According to r2SCAN meta-GGA, AlHf2N3 (#71) has a mass density of 11.07 g/cm³, a mean nearest-neighbour (NN) spacing of 2.123 Å, an a of 3.046 Å, a cell parameter along the b axis of 4.447 Å, a length of lattice vector c of 9.437 Å and a mean distance between the aluminum site and the 6 closest atoms of 2.112 Å. According to DFT (PBEsol), CInZr2 (#160) has an electronic density of states near the Fermi level (within about 0.2 eV) of 0.297 states/eV per atom and a ⟨vF⟩ of 5.225 10⁵ m/s. At the HSE06 hybrid DFT level, CuLaPt2 (#65) shows an electronic density of states near the Fermi level (within about 0.4 eV) of 0.195 states/eV per atom. According to r2SCAN meta-GGA, Cs2PdSe2 (#71) has an electron band mass of 1.02 m_0.